Simulation summary

According to r²SCAN, a Zn atom (bonded to 4 O; 1.88 Å from the defect) at an O vacancy (charge +2; the missing O was bonded to 2 Ga and 1 Zn; nearest metals Zn at 1.9 Å, Ga at 2.1 Å, Ga at 2.7 Å, In at 3.6 Å and Ga at 3.8 Å) in a-InGaZnO4 (remark: such values missed their lab check; a learned potential made the glass; includes a lasting rearrangement of the glass) has a quadrupole coupling C_Q of ⁶⁷Zn of -23.3 MHz and a field-gradient asymmetry η of 0.24.